{"compound": "substitutional C on the Si site near the SiO2/4H-SiC(11-20) interface", "system": "2.1 Å into the amorphous SiO2 from interface 2, at a site bonded to 4 O", "method": "HISS", "remark": "one site in one model; the same calculation in HSE06 missed its lab check", "Fermi level above the 4H-SiC VBM at which charge states +1 and 0 have equal formation energy [eV]": 1.23}